Computed values

Task: estimate the RPBE at r2SCAN's lattice result for the N-O pair (N_As–O_As) in cubic gallium arsenide (Cs geometry, charge q = +1).
Answer: d_min(N–Ga) at the defect (64-atom host supercell, 1 k-point) 1.986 Å and mean O–Ga distance over 3 neighbors of the defect O atom in a 64-site cell with one k-point 2.033 Å